Simulation summary

PBEsol gives BAl₃Sb₄ (space group Pmm2, No. 25) (under 1.5 GPa pressure) a longest Sb bond length in the first coordination shell of 3.012 angstrom and a ΔV/V0 of -4.300 %.

PBE predicts that a 2D form of ordered Sb₂S₁.₅Se₁.₅ (biaxially strained in plane by -1%) (remark: doubtful) has a longest Sb bond length in the first coordination shell of 3.243 angstrom.

PBE gives Ga₃InN₃Sb (space group Pmm2, No. 25) (uniaxial strain ε = -0.8% along [100]) a longest Sb bond length in the first coordination shell of 3.236 angstrom and an average strain perpendicular to the loading direction of 0.297 %.

PBE predicts that AlGa₃Sb₃As (space group Amm2, No. 38) (biaxial ε∥ = +1.2%, (001) plane) has a longest Sb bond length in the first coordination shell of 2.721 angstrom and a strain perpendicular to the (001) plane of -1.138 %.

PBE+D3(BJ) predicts that Sb2Se3 (space group Pnma) (+0.75% uniaxial strain along [010]) has a longest Sb bond length in the first coordination shell of 3.112 angstrom and an average strain perpendicular to the loading direction of -0.249 %.

PBE predicts that BiY₂SbO₇ (space group Imma, No. 74) has a longest Sb bond length in the first coordination shell of 2.001 angstrom.

PBEsol gives Co2InSb (space group C2/m) (-3% biaxial strain in the (100) plane) a longest Sb bond length in the first coordination shell of 2.622 angstrom and a strain perpendicular to the (100) plane of 2.913 %.

PBE+D3(BJ) gives BiSbSe₃ (space group Pnma, No. 62) a longest Sb bond length in the first coordination shell of 3.048 angstrom.

PBE gives cadmium antimonide (space group Pbca, No. 61) (biaxial ε∥ = +0.5%, (001) plane) a longest Sb bond length in the first coordination shell of 3.189 angstrom and a strain perpendicular to the (001) plane of -0.392 %.

PBEsol gives InGaPSb (space group Pmm2) a longest Sb bond length in the first coordination shell of 2.761 angstrom.

PBE gives WHfSbP (space group Imm2, No. 44) a longest Sb bond length in the first coordination shell of 2.893 angstrom.

rev-vdW-DF2 predicts that SnGeSb₄Te₈ (space group C2/m, No. 12) (biaxial ε∥ = +2%, (100) plane) has a longest Sb bond length in the first coordination shell of 3.274 angstrom and a strain perpendicular to the (100) plane of -2.183 %.

PBE predicts that In₃PAsSb (space group Imm2, No. 44) (biaxial ε∥ = +0.75%, (100) plane) has a longest Sb bond length in the first coordination shell of 2.831 angstrom and a strain perpendicular to the (100) plane of -0.506 %.

r²SCAN predicts that Ga6AlSb7 (space group Imm2) (-0.5% biaxial strain in the (001) plane) has a longest Sb bond length in the first coordination shell of 2.669 angstrom and a strain perpendicular to the (001) plane of 0.439 %.

r²SCAN predicts that Ag₃Sb (space group Pmm2, No. 25) (uniaxial strain ε = -1.6% along [100]) has a longest Sb bond length in the first coordination shell of 3.138 angstrom and an average strain perpendicular to the loading direction of 0.616 %.

PBEsol gives Ru₃Sb₄ (space group C2/m, No. 12) (uniaxial strain ε = +0.75% along [010]) a longest Sb bond length in the first coordination shell of 2.799 angstrom and an average strain perpendicular to the loading direction of -0.317 %.

r²SCAN predicts that AlInGa6Sb6As2 (space group Imm2) has a longest Sb bond length in the first coordination shell of 2.733 angstrom.

PBEsol predicts that ordered AlP₀.₂₅Sb₀.₇₅ (space group Pmm2, No. 25) has a longest Sb bond length in the first coordination shell of 2.694 angstrom.

PBEsol gives ordered Ga₀.₂₅In₀.₇₅Sb (space group Amm2, No. 38) (uniaxial strain ε = +3.6% along [010]) a longest Sb bond length in the first coordination shell of 2.862 angstrom and an average strain perpendicular to the loading direction of -1.009 %.

r²SCAN gives Ge₂Sb₂Se₂Te₃ (space group Cm, No. 8) (uniaxial strain ε = +1% along [100]) a longest Sb bond length in the first coordination shell of 3.333 angstrom and an average strain perpendicular to the loading direction of -0.078 %.

PBE predicts that In₂Ag₈AuSb (space group Amm2, No. 38) (biaxial ε∥ = +0.8%, (001) plane) has a longest Sb bond length in the first coordination shell of 3.259 angstrom and a strain perpendicular to the (001) plane of -0.996 %.

PBEsol predicts that GaAlPSb (space group Pmm2) (-2% biaxial strain in the (010) plane) has a longest Sb bond length in the first coordination shell of 2.581 angstrom and a strain perpendicular to the (010) plane of 1.302 %.

r²SCAN gives Ba₂Sb₂O₅ (space group P2₁/c, No. 14) (biaxial ε∥ = +2%, (001) plane) a longest Sb bond length in the first coordination shell of 2.120 angstrom and a strain perpendicular to the (001) plane of -1.178 %.

PBE+D3(BJ) predicts that Bi₂Sb₂S₃Te₃ (space group Cm, No. 8) (biaxial ε∥ = +2%, (010) plane) has a longest Sb bond length in the first coordination shell of 2.790 angstrom and a strain perpendicular to the (010) plane of -1.104 %.